Rb₂NiO₂ (I4/mmm, #139)
functional: DFT-PBE
computed bandgap energy: 1.33 eV

V₇S₈ (P3̄m1, #164)
functional: DFT-PBE
ΔE_f: -0.93 eV/atom

Li₃V₅O₈ (R3̄m, #166)
functional: r2SCAN+U
theoretical density: 4.56 g cm⁻³
signed distance to the hull of all other phases (positive above): 0 meV per atom

Cs2NaAcI6 (C2/m)
functional: r2SCAN+rVV10
ΔE_f: -1.72 eV/atom

Li₂PtGa (F4̄3m, #216)
functional: r2SCAN+rVV10
magnetic moment per atom: 0.00 Bohr magnetons per atom

YbHf₂Ta₃Ge₃ (I4/mmm, #139)
functional: DFT-r2SCAN
theoretical density: 12.46 g cm⁻³
cohesive energy of the solid: 6.18 eV/atom
N(E_F): 0.44 per eV per atom

YbMnB₄ (P6/mmm, #191)
functional: DFT-r2SCAN
theoretical density: 7.98 g cm⁻³
signed distance to the hull of all other phases (positive above): 165 meV per atom
cohesive energy of the solid: 5.45 eV/atom
N(E_F): 0.44 per eV per atom

Na3NbSe4 (P-43m)
functional: DFT-PBE
ΔE_f: -0.97 eV/atom

CoBC₄N₄ (C2/c, #15)
functional: DFT-r2SCAN
mean atomic volume: 12.9 Å^3/atom

BeAlB₂ (R3m, #160)
functional: DFT-r2SCAN
shear modulus G: 61 GPa
elastic modulus: 159 GPa

ZnMoTeO₆ (P2₁2₁2, #18)
functional: r2SCAN+D4
theoretical density: 5.47 g cm⁻³
signed distance to the hull of all other phases (positive above): 8 meV per atom
observed: density = 5.412 g/cm³ (orthorhombic, from X-ray cell)

NaCl-type BaTe
functional: DFT-PBE
theoretical density: 4.99 g cm⁻³
signed distance to the hull of all other phases (positive above): -911 meV per atom
cohesive energy of the solid: 3.97 eV/atom
observed: density = 5.13 g/cm³ (298 K), cohesive energy = 707 kJ/mol, or 3.66 eV per atom (heats of formation)

KNp₂Se₆ (Immm, #71)
functional: DFT-r2SCAN
maximum local magnetic moment: 3.44 μ_B
absolute value of the spin polarization at E_F: 100 %

AcCoO₃ (R3̄c, #167)
functional: r2SCAN+U
maximum local magnetic moment: 2.04 μ_B
magnetization: 0.39 T
absolute value of the spin polarization at E_F: 100 %
E(lowest non-FM order) − E(FM): 108.4 meV per magnetic atom

NiHfCl₆ (R3̄, #148)
functional: r2SCAN+U, quasi-harmonic to first order
α_V/3 (300 K, r2SCAN+U): 21.0 ppm/°C
thermodynamic Grüneisen parameter at room temperature from r2SCAN with a Hubbard U correction: 1.06
r2SCAN+U thermal pressure coefficient at room temperature: 1.77 MPa/K
axial thermal expansivity α_a at room temperature using r2SCAN with a Hubbard U correction: 24.8 ppm/°C
coefficient of linear thermal expansion in the b direction at room temperature calculated with r2SCAN+U: 24.8 ppm/°C
linear thermal expansion coefficient α_c at room temperature calculated with r²SCAN+U: 13.6 ppm/°C

Ca₂Au₆Zn₁₁ (R3̄m, #166)
functional: DFT-r2SCAN
theoretical density: 10.23 g cm⁻³
signed distance to the hull of all other phases (positive above): 8 meV per atom
cohesive energy of the solid: 2.51 eV/atom
N(E_F): 0.34 per eV per atom

Ag₂Se (P4₂/m, #84)
functional: DFT-r2SCAN
theoretical density: 6.63 g cm⁻³
signed distance to the hull of all other phases (positive above): 6 meV per atom
cohesive energy of the solid: 2.88 eV/atom
observed: Ag2Se (P212121): density = 8 g/cm³, cohesive energy = 2.91 eV per atom (heats of formation)

VMnPd₂ (I4/mmm, #139)
functional: DFT-r2SCAN
theoretical density: 9.10 g cm⁻³
signed distance to the hull of all other phases (positive above): 19 meV per atom
cohesive energy of the solid: 4.41 eV/atom
N(E_F): 0.81 per eV per atom

NaZnN (Pmn2₁, #31)
functional: DFT-r2SCAN
magnetic moment per atom: 0.00 Bohr magnetons per atom

LiBPO₄F (Cc, #9)
functional: DFT-r2SCAN
mean atomic volume: 10.8 Å^3/atom

Sr₂LuGaO₅ (Ima2, #46)
functional: DFT-PBEsol
mean atomic volume: 14.8 Å^3/atom

AgPd2Br5 (Fdd2), no spin
functional: r2SCAN+rVV10
computed bandgap energy: 0.76 eV

NaAgCu₂O₄ (C2/m, #12)
functional: r2SCAN+rVV10
magnetic moment per atom: 0.00 Bohr magnetons per atom

NiFeOF₃ (Pmn2₁, #31)
functional: r2SCAN+rVV10
maximum local magnetic moment: 3.69 μ_B
magnetization: 0.00 T
E(lowest non-FM order) − E(FM): -191 meV per magnetic atom